crystal; case; method; remark; result
Langmuir–Hinshelwood step N2H4* + Cl* → NH2NH* + HCl* on the (110) surface of Mo precovered with 8.9 Cl per nm²; surface cell area 1.12 nm²; harmonic transition-state theory on optB88-vdW//rev-vdW-DF2; "the same calculation in rev-vdW-DF2 missed its lab check on clean surfaces' barriers; the layer rearranges into a higher form than its reference, and a lower one may exist; the barrier may be too high, as the path starts above the reactants' lowest state"; "log10 of the forward rate coefficient in s⁻¹ per surface site at 200 °C, for unit coverages of the reactants 7.3; log10 of the forward rate coefficient in s⁻¹ per surface site at 300 °C, for unit coverages of the reactants 8.6; log10 of the forward rate coefficient in s⁻¹ per surface site at 400 °C, for unit coverages of the reactants 9.4; log10 of the site-normalized backward rate constant in s⁻¹ at unit coverages, 300 °C 6.1"
dissociation of adsorbed SiH3F into adsorbed SiH3 and an adsorbed F atom on Si-terminated MnP-type RhSi(011) (axes b < a < c); -; harmonic transition-state theory on RPBE//rev-vdW-DF2; only an estimate, as no saddle converged; "log10(kf/s⁻¹) at 200 °C 10.3; log10(kf/s⁻¹) at 300 °C 10.8; log10(kf/s⁻¹) at 400 °C 11.1; log10 of the site-normalized backward rate constant in s⁻¹ at unit coverages, 300 °C 2.8; common logarithm of the reaction probability per molecule striking the surface from the gas at 300 °C -4.9"
Rh(CH2CHCH2)(CO)2* → Rh(CO)2* + CH2CHCH2* on Al/Rh-terminated RhAl(110); -; harmonic transition-state theory on r²SCAN+rVV10//rev-vdW-DF2; the same calculation in rev-vdW-DF2 missed its lab check on barriers; "log10(kf/s⁻¹) at 200 °C 8.8; log10(kf/s⁻¹) at 300 °C 9.6; log10(kf/s⁻¹) at 400 °C 10.2; log10 of the site-normalized backward rate constant in s⁻¹ at unit coverages, 300 °C 6.5; common logarithm of the reaction probability per molecule striking the surface from the gas at 300 °C 0.0"
CH3N(CH2)CHC(CH2)O* → CH3NCHC(CH2)O* + CH2* over Ni-terminated δ-Ni2Si (100) (b < a < c); -; harmonic transition-state theory on optB88-vdW//rev-vdW-DF2; the same calculation in rev-vdW-DF2 missed its lab check on barriers; "log10(kf/s⁻¹) at 200 °C 1.8; log10(kf/s⁻¹) at 300 °C 3.8; log10(kf/s⁻¹) at 400 °C 5.2; log10 of the site-normalized backward rate constant in s⁻¹ at unit coverages, 300 °C 2.1"
N–Si bond cleavage in adsorbed SiN, leaving N* and Si*, on tetragonal MoSi2(112) with Si termination; -; harmonic transition-state theory on RPBE//rev-vdW-DF2; "the surface itself rearranges; the saddle has no imaginary mode on a rigid slab"; "log10(kf/s⁻¹) at 200 °C 7.4; log10(kf/s⁻¹) at 300 °C 8.4; log10(kf/s⁻¹) at 400 °C 9.1; log10 of the site-normalized backward rate constant in s⁻¹ at unit coverages, 300 °C 7.8"
the reaction CCN* → C2* + N* on Si-terminated tetragonal WSi2(112); -; harmonic transition-state theory on r²SCAN+rVV10//rev-vdW-DF2; "the same calculation in rev-vdW-DF2 missed its lab check on barriers; a much lower path may exist"; "log10(kf/s⁻¹) at 200 °C -5.6; log10(kf/s⁻¹) at 300 °C -2.4; log10(kf/s⁻¹) at 400 °C -0.1; log10 of the site-normalized backward rate constant in s⁻¹ at unit coverages, 300 °C 1.5"
CHCHCCHCHC* → CHCCHCHC* + CH* on Co(0001); -; harmonic transition-state theory on rev-vdW-DF2; this method missed its lab check on barriers; "log10(kf/s⁻¹) at 200 °C 3.9; log10(kf/s⁻¹) at 300 °C 5.5; log10(kf/s⁻¹) at 400 °C 6.7; log10 of the site-normalized backward rate constant in s⁻¹ at unit coverages, 300 °C 3.2"
the reaction Hf(NH2)Br* → Hf(NH2)* + Br* on Hf/N-terminated HfN(100); -; harmonic transition-state theory on rev-vdW-DF2; "this method missed its lab check on barriers; the program warned about an electronic state"; "log10(kf/s⁻¹) at 200 °C 2.2; log10(kf/s⁻¹) at 300 °C 4.0; log10(kf/s⁻¹) at 400 °C 5.3; log10 of the site-normalized backward rate constant in s⁻¹ at unit coverages, 300 °C 12.3"
loss of one H atom from adsorbed CH3C(CH)CHC(CH)CH3 to the Ru(10-15) surface, leaving CH3C(C)CHC(CH)CH3* and H*; -; harmonic transition-state theory on RPBE//rev-vdW-DF2; -; "log10(kf/s⁻¹) at 200 °C 10.8; log10(kf/s⁻¹) at 300 °C 11.3; log10(kf/s⁻¹) at 400 °C 11.6; log10 of the site-normalized backward rate constant in s⁻¹ at unit coverages, 300 °C 7.0"
reaction Ti(CH3CH(CH3)O)4(NH2)* → Ti(CH3CH(CH3)O)4* + NH2* on N/Ti-terminated TiN(100); -; harmonic transition-state theory on rev-vdW-DF2; this method missed its lab check on barriers; "log10(kf/s⁻¹) at 200 °C 2.5; log10(kf/s⁻¹) at 300 °C 4.4; log10(kf/s⁻¹) at 400 °C 5.7; log10 of the site-normalized backward rate constant in s⁻¹ at unit coverages, 300 °C 6.8"
CNH_ads → CN_ads + H_ads on silicon-terminated TiSi2(111) with the C54 structure; -; harmonic transition-state theory on r²SCAN+rVV10//rev-vdW-DF2; "the same calculation in rev-vdW-DF2 missed its lab check on barriers; the surface itself rearranges"; "log10(kf/s⁻¹) at 200 °C 3.8; log10(kf/s⁻¹) at 300 °C 5.5; log10(kf/s⁻¹) at 400 °C 6.7; log10 of the site-normalized backward rate constant in s⁻¹ at unit coverages, 300 °C 4.7"
TiCl4(ad) + Al(CH3CH(CH2)CH3)2(ad) → TiCl3(ad) + Al(CH3CH(CH2)CH3)2Cl(ad) on Al3Ti(110) (Al-terminated); -; harmonic transition-state theory on r²SCAN+rVV10//rev-vdW-DF2; "the same calculation in rev-vdW-DF2 missed its lab check on barriers; further bonds break past the saddle"; "log10 of the forward rate coefficient in s⁻¹ per surface site at 200 °C, for unit coverages of the reactants 5.5; log10 of the forward rate coefficient in s⁻¹ per surface site at 300 °C, for unit coverages of the reactants 6.7; log10 of the forward rate coefficient in s⁻¹ per surface site at 400 °C, for unit coverages of the reactants 7.5"